Calculated properties

Within r²SCAN, an O atom (bonded to 1 In and 3 Zn; 2.32 Å from the defect) at an O vacancy holding one H (charge -1; as H on metal; the missing O was bonded to 1 In and 3 Zn; nearest metals In at 1.4 Å, Zn at 2.2 Å, Zn at 2.4 Å, Zn at 3.0 Å and In at 3.2 Å) in amorphous InGaZnO4 (remark: not checked against measurements; a learned potential made the glass; metals trap two of the electrons, and in HSE06 such forms are almost never as stable as charge +1; includes a lasting rearrangement of the glass; without the cell's charged background, about 0.2 eV higher per unit of positive charge; with the core hole its sign may differ) is found to have an initial-state O 1s binding-energy shift (relative to its element's mean in the defect-free film) of -0.75 eV and an initial-state O 1s binding-energy shift (relative to the same atom without the defect) of -0.67 eV.